First-principles data

compound & symmetry & method & result \\
\hline
Fr₂PoBr₄Cl₂ & #139 & r²SCAN+rVV10 & formation energy -1.43 eV/atom \\
Y₂In₃Sn₃ & #47 & r2SCAN & electrons per atom (filled shells, Sn 5s) 1.4; band centre from the Fermi level (filled shells, Sn 5s) -7.16 eV; electrons per atom (filled shells, Sn 5p) 2.5; band centre from the Fermi level (filled shells, Sn 5p) -3.10 eV \\
Ni₉Ga₂Al & #123 & r²SCAN with spin–orbit coupling & magnetic anisotropy constant -0.0060 MJ/m³; magnetic anisotropy energy -0.0005 meV per magnetic atom; spin magnetisation 0.25 T \\
Cs3Na2I5 & Immm & r²SCAN+rVV10 & computed least direct gap 4.30 eV; computed band gap with spin-orbit coupling 4.02 eV \\